Computed values

Formula & Case & Method & Remark & Result \\
\hline
SiOCH, modeled as methylated amorphous SiO$_2$ with 2.8 Si-CH$_3$ and 1.4 OH per nm² & reaction [C4H10O3Si]H* + Ru(EtCp)2 → [C4H10O3Si]Ru(EtCp)* + EtCpH (Ru(EtCp)2 = bis(ethylcyclopentadienyl)ruthenium) at a full inhibitor layer of butyltrihydroxysilane (bound by Si(nBu)(OH)3 → SiC4H11O3* + H*; 2.8 per nm²), less one molecule per cell,, in-plane cell area 1.45 nm², pressure of the gas 10 Pa & transition-state theory on optB88-vdW//r²SCAN+rVV10 & not checked against measurements; an unconfirmed saddle; one patch of a glass that a learned potential made; the separated products may be too high; the slab may have a lower form; with estimated vibrations & log10 of the site-normalized net reaction rate in s⁻¹ at 150 °C, with competing channels neglected -12.6; log10 of the site-normalized net reaction rate in s⁻¹ at 250 °C, with competing channels neglected -9.3; log10 of the site-normalized net reaction rate in s⁻¹ at 350 °C, with competing channels neglected -7.1 \\
bare TiN(100) & reaction H2 → H* + H* (on the surface's metal atoms), 1.16 nm² cell, gas at 10 Pa & transition-state theory on optB88-vdW//r²SCAN+rVV10 & r2SCAN+rVV10 missed its lab check on barriers; assumes that the H is carried off & log10 of the site-normalized net reaction rate in s⁻¹ at 150 °C, with competing channels neglected -9.8; log10 of the site-normalized net reaction rate in s⁻¹ at 250 °C, with competing channels neglected -7.3; log10 of the site-normalized net reaction rate in s⁻¹ at 350 °C, with competing channels neglected -5.6; log10 of the site-normalized net reaction rate in s⁻¹ at 450 °C, with competing channels neglected -4.4 \\
Cu$_2$O(100) with 5.6×10¹⁴ cm⁻² bridging OH (copper native oxide model) & reaction Ru(EtCp)(NC4H4) → Ru(NC4H4)* + EtCp* (Ru(EtCp)(NC4H4) = (ethylcyclopentadienyl)(pyrrolyl)ruthenium), in-plane cell area 1.43 nm², pressure of the gas 10 Pa & transition-state theory on optB88-vdW//r²SCAN+rVV10 & r2SCAN+rVV10 missed its lab check on sticking probabilities; the product can fall back, so it assumes a further step that takes 1 s; with estimated vibrations & log10 of the site-normalized net reaction rate in s⁻¹ at 150 °C, with competing channels neglected -28.4; log10 of the site-normalized net reaction rate in s⁻¹ at 250 °C, with competing channels neglected -25.1; log10 of the site-normalized net reaction rate in s⁻¹ at 350 °C, with competing channels neglected -23.4; log10 of the site-normalized net reaction rate in s⁻¹ at 450 °C, with competing channels neglected -22.1 \\
amorphous Si3N4 with 4.3 NH2 and 4.3 NH per nm² & reaction N-H* + Ru(PhEt)(Et-chd) → N-Ru(Et-chd)(PhEt·H)* (Ru(PhEt)(Et-chd) = (1-ethyl-1,4-cyclohexadiene)(ethylbenzene)ruthenium) at a full inhibitor layer of acetylacetone (enol) (bound by Hacac + NH2* → C5H7O2* + NH3; 3.4 per nm²), 1.16 nm² cell, gas at 10 Pa & transition-state theory on optB88-vdW//r²SCAN+rVV10 & not checked against measurements; crowded by its periodic images; from a constrained structure, not a true saddle; its edge-sharing tetrahedra may be unusually reactive; one patch of a glass that a learned potential made; the final products' energy is unknown; the slab has a lower form; with estimated vibrations & log10 of the site-normalized net reaction rate in s⁻¹ at 150 °C, with competing channels neglected -85.9; log10 of the site-normalized net reaction rate in s⁻¹ at 250 °C, with competing channels neglected -70.0; log10 of the site-normalized net reaction rate in s⁻¹ at 350 °C, with competing channels neglected -59.2 \\